First-principles data

| formula | symmetry | system | theory | remark | result |
|---|---|---|---|---|---|
| tetragonal CIN | P4/nmm | on the lattice of CBrN | OFR2 | - | hole mass (harmonic mean over directions) 1.569 m_e |
| triclinic C₁₁H₁₂FAtN₄O₃ | P1 | - | rVV10 | doubtful: the cell isn't fully relaxed | hole mass (harmonic mean over directions) 2.295 m_e |
| trigonal CaB₂F₈ | P3̄m1 | +1.6% biaxial strain in the (0001) plane | r2SCAN+rVV10 | doubtful | hole mass (harmonic mean over directions) 7.823 m_e |
| rhombohedral SnAg₂Cl₆ | R3̄ | -2% biaxial strain in the (0001) plane | r2SCAN+D3(BJ) | doubtful | hole mass (harmonic mean over directions) 1.990 m_e |
| cubic SnNa₂Cl₆ | Fm3̄m | - | BLYP | doubtful | hole mass (harmonic mean over directions) 1.608 m_e |
| orthorhombic HgMg₃S₃Se | Amm2 | - | v2-sregTM | - | hole mass (harmonic mean over directions) 0.524 m_e |
| monoclinic InCdLiSe₃ | Cm | - | PBEsol+D3(BJ) | doubtful | hole mass (harmonic mean over directions) 0.394 m_e |
| trigonal SrBaTe₂O₈ | P3̄m1 | - | LMBJ | doubtful | hole mass (harmonic mean over directions) 5.744 m_e |
| cubic Y₂Si₂O₇ | Fd3̄m | +1% uniaxial strain along [110], other dimensions held | DFT-PBEsol | doubtful | hole mass (harmonic mean over directions) 1.466 m_e |
| Ca2Cu2Cr2TeS5 | Pm | - | SCAN+rVV10 | doubtful | hole mass (harmonic mean over directions) 1.065 m_e |
| TiSn2SSe5 | P3m1 | - | DFT (LDA) | doubtful: the gap is so narrow that the bands may be inverted | hole mass (harmonic mean over directions) 0.823 m_e |
| cubic Ba₂NaO₆Cl | Fm3̄m | - | DFT-PBEsol | doubtful | hole mass (harmonic mean over directions) 2.017 m_e |
| monoclinic Cd₆S₂Se₃Te | Pm | +1.6% uniaxial strain along [001] | DFT-r2SCAN | - | hole mass (harmonic mean over directions) 0.304 m_e; energy relative to the unstrained cell 1.205 meV/atom; uniaxial stress, positive in tension 0.989 GPa |
| trigonal Bi₂Pb₂S₃Po₂ | P3̄m1 | - | r2SCAN+rVV10 | - | hole mass (harmonic mean over directions) 0.135 m_e |
| monoclinic C₈H₄N₂Se₂ | P2₁/c | - | optPBE-vdW | - | hole mass (harmonic mean over directions) 3.599 m_e |
| monoclinic C₆H₃Cl₃ | C2/c | -2.4% biaxial strain in the (001) plane, other dimensions held | rVV10 | - | hole mass (harmonic mean over directions) 1.654 m_e; energy relative to the unstrained cell 2.060 meV/atom; mean in-plane stress, positive in tension -1.102 GPa |
| Al2Ge2O7 | P43212 | - | vdW-DF-cx | doubtful | hole mass (harmonic mean over directions) 1.852 m_e |
| MgTl2CdF6 | P4/mmm | - | GLLB-SC | - | hole mass (harmonic mean over directions) 2.141 m_e |
| Ca6SO2I6 | P-31m | - | r2SCAN+D3(BJ)-ATM | - | hole mass (harmonic mean over directions) 0.605 m_e |
| monoclinic C₄I₂F₆Te | C2/c | - | r2SCAN+D3(BJ) | doubtful | hole mass (harmonic mean over directions) 6.793 m_e |
| triclinic C₄H₆N₄O₃Te₂ | P1̄ | - | HSE06+D3(BJ) | doubtful | hole mass (harmonic mean over directions) 2.813 m_e |
| tetragonal Rb₂SCl₄Br₂ | I4/mmm | - | SCAN | - | hole mass (harmonic mean over directions) 1.638 m_e |
| C3FN | P21/m | at 3 GPa | rev-vdW-DF2 | - | hole mass (harmonic mean over directions) 2.446 m_e |
| monoclinic C₁₀H₄Br₂N₄S₄ | P2₁/c | at 2 GPa | rVV10 | - | hole mass (harmonic mean over directions) 1.123 m_e |
| monoclinic NiKSbBr₂Cl₄ | C2 | - | r2SCAN+rVV10 | - | hole mass (harmonic mean over directions) 2.502 m_e; largest spin moment on one atom 1.606 μB |
| tetragonal Y₂TeO₆ | I4̄2m | - | DFT-r2SCAN | doubtful: two programs disagree under PBEsol | hole mass (harmonic mean over directions) 1.731 m_e |
| defect chalcopyrite Al₂CdSe₄ | - | -0.8% biaxial strain in the (001) plane | DFT-PBEsol | - | hole mass (harmonic mean over directions) 0.385 m_e; energy relative to the unstrained cell 0.472 meV/atom; mean in-plane stress, positive in tension -0.335 GPa |
| rhombohedral NbKO₃ | - | - | WC | doubtful | hole mass (harmonic mean over directions) 1.440 m_e |
| monoclinic C₃Br₅AuClN | P2₁/m | - | rVV10 | doubtful: the cell's symmetry or starting geometry may have kept it from a lower structure | hole mass (harmonic mean over directions) 2.305 m_e |
| monoclinic Ga₂B₃N₅ | Cm | +1.5% biaxial strain in the (010) plane, other dimensions held | DFT-PBEsol | doubtful | hole mass (harmonic mean over directions) 0.651 m_e |
| Cs2CaZn2S4 | C2/m | - | r2SCAN+D3(BJ)-ATM | doubtful | hole mass (harmonic mean over directions) 0.876 m_e |
| tetragonal SnPb₂O₄ | I4/mmm | at 3 GPa | AM05 | doubtful | hole mass (harmonic mean over directions) 0.658 m_e |